Simulation summary

formula  space group  system  theory  remark  result
defect chalcopyrite Ga2CdSe4  #82  -  DFT-r2SCAN  -  hole effective mass (harmonic mean over directions) 0.367 m_0
NiSbS3  -  2D sheet  MS2  doubtful: a missing or small moment may come from starting with too little spin, or none  E_vac − E_VBM 5.2 eV
Nb2ZrBa3O9  #123  -  DFT-PBEsol  -  ΔEf -3.1 eV per atom
Pt3IrSi4  #6  -  PET-OMat-S (machine-learned potential)  -  polycrystalline shear modulus in the Voigt-Reuss-Hill approximation 78.72 GPa; polycrystalline Young's modulus (Hill) 207.2 GPa
Pd3Mg3As4  #215  -  PET-OMat-S (machine-learned potential)  -  V/N 22 Å^3/atom
TaO2Br  #123  -  DFT-r2SCAN  -  theoretical smallest valence-to-conduction band gap at the same k-point 2.507 eV
Sn2ZrN4  #6  -  DFT-PBE  -  crystallographic density Dx 5.294 g cm⁻³; average nearest-neighbour interatomic distance 2.058 Å; lattice parameter along the a axis 8.758 Å; b 3.492 Å; unit-cell parameter c 8.895 Å; β (conventional cell) 117.5 deg
Au7InO4  #12  -  DFT-r2SCAN  doubtful  conduction-band effective mass 0.37 m_0
PtKCsF6  #216  +3% [111] uniaxial strain, lateral dimensions fixed  DFT-PBEsol  -  theoretical smallest valence-to-conduction band gap at the same k-point 2.679 eV
ordered Sn0.5Si0.5C  #186  -0.8% isotropic strain within the (0001) plane  DFT-PBE  -  theoretical Eg 1.1 eV
ordered Ta0.5Nb0.5P  #44  +3% isotropic strain within the (100) plane  DFT-PBEsol  without LO-TO splitting  highest-frequency Γ mode without LO–TO splitting 381 1/cm
Al4CuPt  #97  -  RPBE  -  ΔEf -0.4 eV per atom